DFT results

rhombohedral CsK4CuBi2 [R-3m, #166] was studied in GGA-PBEsol, where its mean electron mass equals 0.14 electron masses.
orthorhombic HgZn2Te3 [Imm2, #44] was studied in LDA, where its mean electron mass equals 0.05 electron masses.
In2GaAl2As5 [C2] was studied in LDA, where its mean electron mass equals 0.04 electron masses.
MgBiS2Br [C2/m] was studied in r²SCAN, where its mean electron mass equals 0.44 electron masses.
monoclinic SrCuTaS4 [P21/m, #11] was studied in BLYP+U (remark: doubtful), where its mean electron mass equals 1.64 electron masses.
rhombohedral CdZn4S2Te3 [R3m, #160] was studied in PBEsol+D3(BJ), where its mean electron mass equals 0.11 electron masses.
alpha-PbO2-type GeO2 [Pbcn, #60] was studied in HSE, where its mean electron mass equals 0.25 electron masses.
Within r2SCAN+rVV10, orthorhombic B4P3N [Imm2, #44] is found to have a mean electron mass of 0.38 electron masses.
Within BLYP, monoclinic Cs2SrSn2S4 [C2/m, #12] is found to have a mean electron mass of 0.44 electron masses.
Within r2SCAN+rVV10, rhombohedral SnSiS3 [R3c, #161] (remark: doubtful) is found to have a mean electron mass of 0.73 electron masses.
tetragonal HfGeO4 [P4/nbm, #125] was studied in LDA (remark: doubtful), where its mean electron mass equals 0.99 electron masses.
Within MS0, monoclinic Fe4As4SbP3 [Cm, #8] is found to have a mean electron mass of 1.24 electron masses.
Within vdW-DF-cx, SrMg5O6 [C2/m] is found to have a mean electron mass of 0.32 electron masses.
A nanosheet of monoclinic GaS [C2/m, #12] (3L) was studied in r2SCAN+D3(BJ), where its mean electron mass equals 0.30 electron masses.
monoclinic Sr2Ba3CdPb2Te8 [C2/m, #12] was studied in r²SCAN, where its mean electron mass equals 0.18 electron masses.
Within mBJ, In3Al2GaSb6 [P31m] is found to have a mean electron mass of 0.08 electron masses.
Within r2SCAN+D3(BJ)-ATM, a nanosheet of orthorhombic ScOBr [Pmmn, #59] (3L) is found to have a mean electron mass of 1.10 electron masses.
CaAl2Se2Te2 [Cccm] was studied in mBEEF, where its mean electron mass equals 0.48 electron masses.
Within HISS, monoclinic La4SnPbO10 [P2/m, #10] is found to have a mean electron mass of 0.50 electron masses.
A sheet of CaMnCl6 [C2] (2 layers) was studied in HISS, where its mean electron mass equals 4.13 electron masses.
A nanosheet of monoclinic ScTl5S4 [C2/m, #12] (2L) was studied in r2SCAN+rVV10, where its mean electron mass equals 0.36 electron masses.
rhombohedral CaLa2ZrO6 [R-3, #148] was studied in HISS+SOC (remark: doubtful), where its mean electron mass equals 0.66 electron masses.
Cd5HgTe6 [P31m] was studied in GGA-PBEsol, where its mean electron mass equals 0.04 electron masses.
monoclinic Ga2V2O7 [C2/m, #12] was studied in r2SCAN+rVV10, where its mean electron mass equals 0.84 electron masses.